Calculated properties

Formula; System; Functional; Remark; Result
a 4-atom Au cluster on bare tetragonal W2N(001), of the β-Mo2N type; unreacted with the surface; r²SCAN+rVV10; "this method missed its lab check; the slab's magnetism may be an artefact; the surface is metastable, as it has a lower form"; energy of the heaped or upright form less the flat-lying form 1.96 eV
a-InGaZnO4; "Zn atom (bonded to 4 O; to 5 O without the defect; 3.99 Å from the defect) at interstitial H (charge -1; as H on metal; nearest metals Ga at 1.6 Å, Zn at 1.8 Å, Zn at 2.9 Å, Zn at 3.2 Å and Zn at 3.3 Å)"; r2SCAN; "such values missed their lab check; a learned potential made the glass; the structure isn't a minimum in HSE06; usually not the lowest form at this charge"; "C_Q (e²qQ/h) of ⁶⁷Zn 19.3 MHz; EFG asymmetry parameter η 0.21"
the aqueous cleavage of the Si-H bond of SiH(SiH3)2-H (a cluster model of silicon) by HF with acetic acid; 3 further explicit waters, etchant at 1 mol/L, its parts already together, associative path; ωB97M-V/C-PCM//B3LYP-D4; this method missed its lab check; "Gibbs free energy of the reactant complex relative to the separated reactants at 25 °C 36.2 kJ mol⁻¹; G_rel of the intermediate (adduct, 25 °C, separated reactants as reference) 102.8 kJ mol⁻¹; G(product complex) − G(separated reactants) at 25 °C -32.6 kJ mol⁻¹"
Gd,Ti-codoped t-ZrO2 (P42/nmc) with 12.5% Gd and 6.25% Ti on the cation sublattice and 3.12% of O sites vacant for charge compensation; fully relaxed, single Zr26Gd4Ti2O62 SQS; r²SCAN+rVV10; -; "ECN of O 3.4; mean bond length around O 2.153 Å"
reaction Si(OH)3-OGa(OH)2(H2O) + OH⁻ (aqueous Si–O cleavage, Ga silicate cluster model); 1 M etchant, 3 more waters treated explicitly, associative channel; LC-ωPBE-D3(BJ)/SMD//B3LYP-D4; "this method missed its lab check; the change with temperature is unreliable; the metal has fewer neighbors than in many solids, so may react far more easily than its film; the metal may hold too few waters; forms with a further bridge, which can be much lower, were left out"; log10 of the per-bond transition state theory rate in s⁻¹ at 80 °C in 1 M etchant -2.0
borophosphosilicate glass (BPSG) with 3 B and 2 P atoms per 14 Si atoms (Si28B6P4O75 cell); reaction P-O + H2O → P-OH + H-O of one molecule with one P-O bond, one typical site, d(P–O) = 1.57 Å, ∠P–O–Si = 127°, attacked P coordination 4 O, leaving O coordination 1 P + 1 Si; transition-state theory on r²SCAN+rVV10; "not checked against measurements; the glass is a bond-switching model; other bonds change too; may be several orders of magnitude too high; the highest of 3 saddles; the H passes by way of another atom; includes the molecule's move from another atom, where it may react more easily; rough, as the saddle's unstable mode wasn't resolved; a higher saddle may lie on the way; no tunnelling or back reaction"; log₁₀ k (k in s⁻¹, from the reactant complex, 25 °C) -14.1
threefold-coordinated Si atom (O_3≡Si•) near the interface of SiO2 on Si(001) (model 4); 3.3 Å into the amorphous SiO2 from interface 1, total charge 0, reaction: Si• + H2 → Si-H + H; HISS; "one path at one site in one model; the products have a lower arrangement; the same calculation in HSE06 missed its lab check"; "reverse reaction barrier 0.33 eV; energy of the final state relative to the initial state 0.19 eV"
wurtzite-type Al0.83Sc0.17N with indium substituted on 12.5% of the cation sites; fully relaxed, single Al34Sc8In6N48 SQS; PBEsol; -; "static relative permittivity εr normal to c at constant strain 9.63; ε33^S (static) 11.94"